| Compound | Space group | System | Functional | Remark | Result |
|---|---|---|---|---|---|
| ZnO | - | pair made of Zn-site Ga and a Zn vacancy (Ga_Zn–V_Zn) | HSE | shallow levels aren't counted | most positive stable charge state 1 e; most negative thermodynamically stable charge state -1 e |
| In2Se5 | C2/m, monoclinic | - | HSE | - | calculated band gap energy Eg of the free-standing monolayer 2.03 eV |
| AlIrO4 | Cmmm, orthorhombic | (0 1 0) surface plane, outermost layer O, subsurface AlIrO2 | r²SCAN | - | surface energy per unit area 0.92 J/m2 |
| InBi | P4/nmm, tetragonal | isolated Mo solute atom | r2SCAN+rVV10 | it replaces In; with a chemical potential of -0.05 eV for the replaced atom | impurity solution energy relative to its pure element 2.62 eV |
| NaCdAs | Pnma, orthorhombic | antisite As on the Cd sublattice (As_Cd), in the growth environment that most promotes this defect | r2SCAN with HSE06 band edges | - | formation energy with the Fermi level at midgap 1.26 eV |
| zircon (ZrSiO4) | - | pair made of an O vacancy and a H interstitial (V_O–H_i) | r²SCAN | - | Eb (V_O^{••} + H_i^{•} -> (V_O-H_i)^{•••}, positive = bound) -0.12 eV; Eb (V_O^{×} + H_i′ -> (V_O-H_i)′, positive = bound) 0.66 eV; Eb (V_O′ + H_i′ -> (V_O-H_i)′′, positive = bound) 0.96 eV; Eb (V_O′′ + H_i′ -> (V_O-H_i)′′′, positive = bound) 0.72 eV |
| β-Ca3Al2N4 | - | antisite N on the Al sublattice (N_Al) | r2SCAN with HSE06 band edges | - | charge-state transition level (2−/3−) referenced to the VBM 2.67 eV; charge-state transition level (2−/3−) under the CBM 1.07 eV |
| ThTeSeI2 | C2/m, monoclinic | - | r2SCAN+rVV10 | - | electron affinity EEA of the free-standing monolayer 4.14 eV; layer thickness d (between outermost atomic centres) 4.36 angstrom; interlayer d-spacing of the bulk 7.03 angstrom; shortest interatomic distance between layers 3.66 angstrom |